Simulation summary

Si2Cl6 adsorbed on fluorinated wurtzite ZnO(10-10), with 11.9 F per nm², coverage 0.75 per nm², intact / r²SCAN+rVV10 (remark: not checked against measurements; the surface is metastable, as it has a lower form; at best metastable, as a reacted form is lower in r2SCAN+rVV10) / adsorption energy E_ads (negative = exothermic) -0.73 eV
Ir(111) with adsorbed CH₃CH₂CH₂CH₃ / RPBE//rev-vdW-DF2 (remark: the same calculation in rev-vdW-DF2 missed its lab check) / E_ads (negative if bound) 0.40 eV / ΔE_f [CH₄(g)/H₂(g) reference] 2.78 eV
AlEt3 adsorbed on amorphous Si3N4 with 4.3 NH2 and 4.3 NH per nm², coverage 0.86 per nm², intact / ωB97M-V//r²SCAN+rVV10 (remark: not checked against measurements; one small patch, and a learned potential made the glass; counts from the monomer, though the vapour can be largely dimers; the surface is metastable, as it has a lower form) / adsorption energy E_ads (negative = exothermic) -1.85 eV
cyclo[CH2CH2CH2CH2CH2] adsorbed on N-terminated ε-TaN(10-11) / RPBE//rev-vdW-DF2 (remark: the same calculation in rev-vdW-DF2 missed its lab check) / E_ads (negative if bound) 0.05 eV / ΔE_f [CH₄(g)/H₂(g) reference] 4.15 eV
Ru(chd)(CO)3 adsorbed on Ru(0001) precovered with 3.8 NH per nm², 1.59 nm² cell, chd: 1,3-cyclohexadiene / optB88-vdW//rev-vdW-DF2 (remark: the same calculation in rev-vdW-DF2 missed its lab check on clean surfaces) / E_ads (negative if bound) -3.00 eV / adsorption energy penalty vs. the clean surface (positive = weaker binding) 0.45 eV
ZnEt2 adsorbed on fluorinated monoclinic HfO2(-111), with 18.3 F per nm², molecular adsorption, coverage 0.76 nm⁻² / HSE06-D3//r²SCAN+rVV10 (remark: not checked against measurements; the surface is metastable, as it has a lower form; a bond of the surface opens) / adsorption energy E_ads (negative = exothermic) -0.73 eV
SiH3(NEt2) adsorbed on hydroxylated anatase TiO2(001), with 4.7 terminal OH per nm², molecular adsorption, coverage 0.78 nm⁻² / ωB97M-V//r²SCAN+rVV10 (remark: not checked against measurements; the real surface's reconstruction is left out; at best metastable, as a reacted form is lower in r2SCAN+rVV10) / adsorption energy E_ads (negative = exothermic) -0.93 eV
H2O2 adsorbed on α-cristobalite SiO2(101) with 4.9 single silanols per nm², coverage 0.61 per nm², intact / rev-vdW-DF2//r²SCAN+rVV10 (remark: the same calculation in r2SCAN+rVV10 missed its lab check) / adsorption energy E_ads (negative = exothermic) -0.71 eV
BF₃ adsorbed on the clean NiAl(110) surface, molecular adsorption, coverage 1.08 nm⁻² / rev-vdW-DF2 (remark: the same calculation in r2SCAN+rVV10 missed its lab check) / adsorption energy E_ads (negative = exothermic) -0.22 eV
hydroxylated α-Al₂O₃(0001) (15.3 bridging OH per nm²) with adsorbed SbI₃, molecular adsorption, coverage 0.73 nm⁻² / rev-vdW-DF2//r²SCAN+rVV10 (remark: not checked against measurements) / adsorption energy E_ads (negative = exothermic) -1.28 eV
RuCp2 adsorbed on fluorinated rutile SnO2(110), with 4.7 terminal F and 4.7 bridging F per nm², coverage 0.78 per nm², intact / r²SCAN+rVV10 (remark: not checked against measurements; the gap nearly closes, so it's sensitive to the cell and method; depends on the slab's thickness) / adsorption energy E_ads (negative = exothermic) -1.32 eV
benzotriazole adsorbed on bare CoSi2(111), ending in a Si-Co-Si trilayer, molecular adsorption, coverage 0.91 nm⁻² / r²SCAN+rVV10 (remark: not checked against measurements) / adsorption energy E_ads (negative = exothermic) -1.53 eV